DFT results

Sc(N(CH3)2) adsorbed on Sc/Si-terminated ScSi(010) (axes c < a < b) by rev-vdW-DF2 → shortest Sc–Si bond length between adsorbate and surface 2.60 Å, shortest Sc_ads–Sc_surf distance 3.19 Å, shortest N–Sc bond length between adsorbate and surface 2.28 Å, internal Sc-N bond length of the adsorbate 2.15 Å, internal C-N bond length of the adsorbate 1.47 Å